1. gaseous VOCl3, name: trichlorooxovanadium: ωB97X-D3(BJ) V-O distance 1.531 Å, V-Cl distance (center to ligand) 2.125 Å, Cl-V-Cl angle 111 degrees, Cl-V-O angle 108 degrees
2. TS1 for V–O cleavage by HF in the V2O5 cluster model VO(OH)2-OVO(OH)2 in aqueous solution, 3 further explicit waters, etchant at 1 mol/L, a path on which the metal first binds the new group; at this point: V-F forms: B3LYP-D4/C-PCM V-O distance (bond to the leaving group) 1.795 Å, magnitude of the imaginary frequency 89 cm-1, V-F distance (forming bond) 2.462 Å, angle between the forming bond and the bond to the leaving group 79 degrees